Simulation summary

Q: What does PBEsol give for a RhPd4Ni4(110) slab (I4/mmm) (5.6 Å thick layer)?
A: The E_surf is 1.92 J/m².

Q: What does r2SCAN give for a ZrTaO4(001) slab (P2_1/c) (7.9 Å thick layer)?
A: The E_surf is 1.48 J/m².

Q: What does N12 give for a NiGe4(001) slab (P4/nbm) (10.4 Å thick layer) (remark: doubtful: it includes the strain energy of another functional's geometry)?
A: The E_surf is 0.59 J/m².

As measured, GaAs (F-43m) has a surface energy of 0.76 J/m² ((110) face, fracture surface energy).
Q: What does PBEsol give for a SC16 gallium(III) arsenide(001) slab (Pa-3) (3.5 Å thick layer)?
A: The E_surf is 0.39 J/m².